LaBiRuAlO6 (R3)
functional: DFT (PBEsol)
min. optical phonon freq. at Γ (imag. as negative): 112.0 cm⁻¹

Ag4Zn2InGa (Cmmm)
functional: PET-OMat-S (machine-learned potential)
min. optical phonon freq. at Γ (imag. as negative): 22.05 cm⁻¹